Within PBE+D3(BJ), Hf3S3TeSe2 (space group P31m) is found to have a mixing energy relative to HfSSe and HfSTe in the P3m1 structure of 5.792 meV/atom.